r2SCAN+U predicts that CeGd2TaO7 in Cmcm has a formation enthalpy of -3.75 eV atom⁻¹.